First-principles data

Task: estimate the GGA-PBEsol result for Ba1 Be2 O4 Zn1 (P-62c).
Answer: cell volume per atom 11.9 A^3/atom

Q: What does r²SCAN give for Cd1 Ge1 In2 N4 (I-42m)?
A: The cell volume per atom is 14.3 A^3/atom.

Task: estimate the r²SCAN+rVV10 result for Ir1 Sr3 (Pnma).
Answer: cell volume per atom 34.8 A^3/atom

Task: estimate the r²SCAN result for GdTaRu2 (P4/mmm).
Answer: cell volume per atom 17.8 A^3/atom